Computed values

## Ca₅P₃ (space group #193)
r²SCAN+rVV10 results
theoretical density: 2.49 g/cc
energy relative to competing phases: -31 meV atom⁻¹
atomisation energy per atom: 3.99 eV/atom
total DOS at the Fermi energy: 0.05 per eV per atom